DFT results

## RbPSe6 [Pca21]
r²SCAN+rVV10 shifted to the HSE06 gap results
theoretical absorption edge offset above E_g: 0.02 eV
lowest photon energy with direct absorption coefficient α_dir ≥ 10 μm⁻¹: 2.77 eV
linear absorption coefficient (direct transitions, 589 nm): 0.00 per μm
ideal solar cell efficiency η (thickness L = 0.5 μm, direct absorption): 8.6 %

## Cm2Ti2O5S2 [I4/mmm]
r²SCAN shifted to the HSE06 gap results
theoretical absorption edge offset above E_g: 0.86 eV
lowest photon energy with direct absorption coefficient α_dir ≥ 10 μm⁻¹: 3.60 eV
linear absorption coefficient (direct transitions, 589 nm): 0.032 per μm
ideal solar cell efficiency η (thickness L = 0.5 μm, direct absorption): 6.4 %

## Fe2OBr3 [C2/m]
r²SCAN+U+rVV10 shifted to the HSE06 gap results
theoretical absorption edge offset above E_g: 0.01 eV
lowest photon energy with direct absorption coefficient α_dir ≥ 10 μm⁻¹: 2.39 eV
linear absorption coefficient (direct transitions, 589 nm): 3.5 per μm
ideal solar cell efficiency η (thickness L = 0.5 μm, direct absorption): 26.1 %

## C28H20CuN6O8S2 [P-1]
r²SCAN+rVV10 shifted to the HSE06 gap results
theoretical absorption edge offset above E_g: 0.15 eV
lowest photon energy with direct absorption coefficient α_dir ≥ 10 μm⁻¹: 4.40 eV
linear absorption coefficient (direct transitions, 589 nm): 0.00 per μm
ideal solar cell efficiency η (thickness L = 0.5 μm, direct absorption): 5.0 %

## La2MgIrO6 [P21/c]
r²SCAN shifted to the HSE06 gap results
theoretical absorption edge offset above E_g: 0.02 eV
lowest photon energy with direct absorption coefficient α_dir ≥ 10 μm⁻¹: 1.61 eV
linear absorption coefficient (direct transitions, 589 nm): 13 per μm
ideal solar cell efficiency η (thickness L = 0.5 μm, direct absorption): 22.8 %

## KSr2MnBr8 [P2/m]
r²SCAN+U+rVV10 shifted to the HSE06 gap results
theoretical absorption edge offset above E_g: 0.13 eV
lowest photon energy with direct absorption coefficient α_dir ≥ 10 μm⁻¹: 1.61 eV
linear absorption coefficient (direct transitions, 589 nm): 3.2 per μm
ideal solar cell efficiency η (thickness L = 0.5 μm, direct absorption): 23.9 %

## RbHgF4 [C2/c]
r²SCAN shifted to the HSE06 gap results
theoretical absorption edge offset above E_g: 0.03 eV
lowest photon energy with direct absorption coefficient α_dir ≥ 10 μm⁻¹: 3.58 eV
linear absorption coefficient (direct transitions, 589 nm): 0.00 per μm
ideal solar cell efficiency η (thickness L = 0.5 μm, direct absorption): 5.9 %

## Ba3Sb4O [P21/c]
r²SCAN+rVV10 shifted to the HSE06 gap results
theoretical absorption edge offset above E_g: 0.08 eV
lowest photon energy with direct absorption coefficient α_dir ≥ 10 μm⁻¹: 1.37 eV
linear absorption coefficient (direct transitions, 589 nm): 31 per μm
ideal solar cell efficiency η (thickness L = 0.5 μm, direct absorption): 22.7 %

## K3Bi3SnO8 [R-3m]
r²SCAN shifted to the HSE06 gap + spin-orbit coupling results
theoretical absorption edge offset above E_g: 1.02 eV
lowest photon energy with direct absorption coefficient α_dir ≥ 10 μm⁻¹: 3.42 eV
linear absorption coefficient (direct transitions, 589 nm): 0.00 per μm
ideal solar cell efficiency η (thickness L = 0.5 μm, direct absorption): 4.1 %

## PdPtS4 [C2/m]
r²SCAN+rVV10 shifted to the HSE06 gap results
theoretical absorption edge offset above E_g: 0.44 eV
lowest photon energy with direct absorption coefficient α_dir ≥ 10 μm⁻¹: 1.77 eV
linear absorption coefficient (direct transitions, 589 nm): 38 per μm
ideal solar cell efficiency η (thickness L = 0.5 μm, direct absorption): 20.4 %

## Fr4BeBi2 [R-3m]
r²SCAN shifted to the HSE06 gap + spin-orbit coupling results
theoretical absorption edge offset above E_g: 0.76 eV
lowest photon energy with direct absorption coefficient α_dir ≥ 10 μm⁻¹: 1.71 eV
linear absorption coefficient (direct transitions, 589 nm): 14 per μm
ideal solar cell efficiency η (thickness L = 0.5 μm, direct absorption): 9.8 %

## Na8As2Te [Immm]
r²SCAN+rVV10 shifted to the HSE06 gap results
theoretical absorption edge offset above E_g: 0.27 eV
lowest photon energy with direct absorption coefficient α_dir ≥ 10 μm⁻¹: 2.42 eV
linear absorption coefficient (direct transitions, 589 nm): 6.3 per μm
ideal solar cell efficiency η (thickness L = 0.5 μm, direct absorption): 24.9 %